Simulation summary

ordered HgGe0.5Si0.5P2 (I-4), p-type conduction
functional: r²SCAN + spin-orbit coupling
remark: The undoped crystal's own electrons and holes change the coefficient by 10 μV/K or more up to 10¹⁸ per cm³ at 900 K, and the second set's often at heavier doping and lower temperature too. Those values hang on the gap, and on giving electrons and holes the same relaxation time. r2SCAN usually makes a gap too narrow. HSE06 gives these bands a gap of 1.43 eV
highest power factor normalised by the relaxation time at room temperature with a Seebeck coefficient of magnitude no less than 100 microvolts per K: 11 ×10¹⁰ W/(m K² s)

CdGa2SnAs4 (I-42m), electrons in the conduction band
functional: HSE06 + spin-orbit coupling
Seebeck coefficient (1e+18 cm⁻³ doping, 900 K): -257 uV/K
Seebeck coefficient (1e+19 cm⁻³ doping, 900 K): -120 uV/K

Sc2Ni2In (P4/mbm)
functional: r²SCAN
ħω_max: 31 meV

Ag3PSe4 (P-43n)
functional: r²SCAN
NN P–Se separation: 2.23 Å
NN Ag–Se separation: 2.72 Å

NaCaFeAmO6 (F-43m)
functional: r²SCAN+U
remark: has imaginary modes
min. phonon freq. (imag. as negative): -195 cm-1

CsAuTe (Pmma)
functional: r²SCAN and r²SCAN+rVV10
total (electronic + ionic) dielectric constant: 8.2

paramontroseite VO2
functional: r²SCAN+U and HSE06
highest polar longitudinal optical phonon frequency: 877 cm-1

BaCa(BO3)F (Cm)
functional: r²SCAN
single-crystal elastic constant C11: 124 GPa
single-crystal elastic constant C12: 55.0 GPa
single-crystal elastic constant C13: 49.4 GPa
single-crystal elastic constant C22: 155 GPa
single-crystal elastic constant C23: 45.6 GPa
single-crystal elastic constant C33: 128 GPa

BaSiB2Se6 (P1)
functional: r²SCAN
maximum longitudinal piezoelectric stress coefficient: 0.60 C m⁻²
largest longitudinal piezoelectric modulus d: 12.4 pC/N
maximum shear piezoelectric charge constant: 24.6 pC/N
unsigned hydrostatic piezo coefficient d_h: 5.3 pC/N
maximum g_33 over all directions: 123 mV m/N
highest thickness coupling coefficient k_t²: 3.9 %

Hf2ZrN2 (R-3m)
functional: r²SCAN
transition temperature T_c calculated with μ* set to 0.10: 0.40 K
transition temperature T_c calculated with μ* set to 0.16: 0.00 K

KLi4NbO5 (P-1), at 600 K
functional: r²SCAN
wavenumber below which modes carry 50% of the heat in a polycrystal with 100 nm grains: 70 cm-1
wavenumber below which modes carry 90% of the heat in a polycrystal with 100 nm grains: 371 cm-1

Sr2Mn3Sb2O2 (I4/mmm), at 300 K
functional: r²SCAN
remark: metallic, and in good metals electrons carry most of the heat; the lattice part leaves out scattering by electrons, so may be too high
intragranular κ_lat along the a axis (grain size 100 nm): 3.0 W m⁻¹ K⁻¹
lattice thermal conductivity along the b axis within a single 100 nm grain: 3.0 W m⁻¹ K⁻¹
lattice thermal conductivity κ_L of an individual 100 nm crystallite along the c axis: 1.2 W m⁻¹ K⁻¹